Task: estimate the RPBE result for S-doped Σ9 (114)[1-10] symmetric tilt grain boundary of fcc Ir (one impurity atom per 1.25 nm²) (remark: the same calculation in r2SCAN missed its lab check).
Answer: E_seg,min (from a bulk Ir substitutional site, negative if bound) -1.49 eV

Task: estimate the r2SCAN+rVV10 result for the reaction Al(py)2* + 3 F* → Al vacancy + AlF3(py)2(g) (py = pyridine) at a top Al atom (originally bonded to 2 O and 2 F) on amorphous Al2O3 with 7.2 F/nm² (surface area of 1.11 nm² per cell) (remark: not checked against measurements; a state may be metastable; crowded by its periodic images; one patch of a glass that a learned potential made; the surface is metastable, as it has a lower form).
Answer: etch product desorption energy 3.13 eV

Task: estimate the r2SCAN+rVV10 result for the reaction Si-C + HCl → Si-Cl + H-C of one molecule with one Si-C bond in hydrogenated amorphous silicon carbonitride (SiCN:H) with 39% H (modelled as Si36N22C28H54) (at one 1.92 Å bond picked for a low transition state, with the attacked Si bonded to 2 N and 2 C, and the leaving C to 1 H and 3 Si at angles of 93°, 102° and 146° to the bond, with the molecule beside it, before it reacts) (remark: the glass is a bond-switching model).
Answer: r(Si_attacked–C_leaving) 1.93 Å, Si(attacked)–Cl(molecule) distance 4.06 Å, distance between the Cl of the molecule and the transferred H 1.29 Å and internuclear distance r from the migrating H to the leaving-group C 2.72 Å

Task: estimate the ωB97M-V//ωB97X-D3(BJ) result for gaseous WCl2⁺ (cation of: tungsten dichloride).
Answer: lowest-energy spin multiplicity 4

Q: What does rev-vdW-DF2 give for Al(CH3CH(CH2)CH3)2Cp adsorbed on Al-terminated θ-CuAl2(001) (remark: this method missed its lab check)?
A: The formation energy referenced to the free CpAl(CH3CH(CH2)CH3)2 molecule is -1.26 eV and the formation energy (reference species: Al(s), CH4(g), H2(g)) is 9.63 eV.

Q: What does rev-vdW-DF2 on r2SCAN+rVV10 geometries give for one CO molecule in a-SiOCN containing 11 at.% H (Si40O40N18C10H14 cell) (at one cell's bottleneck, in a ring of 9 Si, 3 C, 3 N and 3 O atoms, centred 2.23 Å from the nearest atom of the undisturbed glass, closest contact O to H 2.38 Å) (remark: not checked against measurements; the glass is a bond-switching model; for the intact gas, which may also react with the glass; the barrier is only a lower bound for its path)?
A: The E_a for permeation (highest transition state on the easiest route through the glass vs. the free gas) is 0.85 eV and the migration barrier from the lowest-energy site to the highest saddle point on the most favorable path through the glass is 1.19 eV.

Q: What does HSE06 on r2SCAN geometries give for Sb-doped Si3Ge (P-4m2, 1.5×10²¹ cm⁻³, 12.5% of Ge sites substituted) (ordered alloy, neutral dopants in a periodic supercell, undoped r2SCAN lattice parameters, without SOC) (remark: this method missed its lab check; the sampled k-points may miss some valleys)?
A: The E_F − E_V is 1.354 eV, the electron effective mass from the plasma frequency is 0.432 mₑ and the unscreened plasma frequency is 2.19 eV.

Task: estimate the LAK with a full core hole on r2SCAN geometries result for an O atom (neighbours Ga at 1.93 Å (which has 5 O), In at 2.05 Å (5 O), In at 2.10 Å (6 O), Zn at 2.34 Å (5 O)) in glassy InGaZnO4 (undefected host, quenched structure no. 1, broadening width 1 eV, energies corrected to reproduce the experimental peak in ZnO) (remark: not checked against measurements; a learned potential made the glass).
Answer: cross section at the 1st of 2 maxima in the O K-edge NEXAFS spectrum 0.96 Mb and O K-edge absorption cross section at the 2nd of 2 peaks 0.78 Mb

Task: estimate the rev-vdW-DF2 result for a 5-atom platinum nucleus on the surface of monolayer WS2 (unreacted adsorbed state) (remark: the same calculation in r2SCAN+rVV10 missed its lab check).
Answer: energy of the heaped or upright form less the flat-lying form -1.30 eV

Task: estimate the PBE0-D3(BJ)/SMD//B3LYP-D4 result for Si(OSiH3)3–OH + H2O (aqueous Si–O cleavage, SiO2 cluster model) (neat H₂O, associative path, 3 added explicit H₂O) (remark: this method missed its lab check; in ωB97M-V/SMD it lies below a neighboring minimum, so is no barrier from that side).
Answer: first transition-state free energy referenced to the reactants at infinite separation (silicon–oxygen bond formation, 25 °C) 61.7 kJ mol⁻¹, ΔG of TS2 vs. separated reactants (H transfer, 25 °C) 75.1 kJ mol⁻¹, relative Gibbs energy of the third transition state (hydrogen transfer, 25 °C, separated reactants = 0) 73.2 kJ mol⁻¹ and TS4 Gibbs energy ΔG referenced to the separate reactants at 25 °C (Si–O bond rupture) 54.8 kJ mol⁻¹

Task: estimate the ωB97M-V//ωB97X-D3(BJ) result for gaseous SnCl3(NHMe) (name: trichloro(methylamido)tin) (remark: the ion is at best metastable).
Answer: E(cation//cation) − E(cation//neutral) -0.82 eV

Task: estimate the transition-state theory on ωB97M(2)//PBE0-D3(BJ) result for the gas-phase reaction Be(NMe2)2 → BeH(NMe2) + MeN=CH2 (remark: not checked against measurements; the saddle lies below the separated products).
Answer: log10 of the high-pressure-limit rate constant in s⁻¹ at 200 °C -5.5, log10 of the high-pressure-limit rate constant in s⁻¹ at 300 °C -2.1 and log10 of the high-pressure-limit rate constant in s⁻¹ at 400 °C 0.3